[PBEsol on HSE06 geometries] monoclinic HfO2 [P21/c], Au on Hf's site, charge 0, spin 1/2, about C1 symmetry, nucleus: Hf with 7 O at 2.04 to 2.25 Å, 3.49 Å from the atom with the most spin (remark: this charge is never the stable one; the isotropic part lacks core polarization): isotropic hyperfine coupling constant of ¹⁷⁷Hf = -6.70 MHz, ¹⁷⁷Hf dipolar HFC A_dip (A∥ = A_iso + 2A_dip) = 0.38 MHz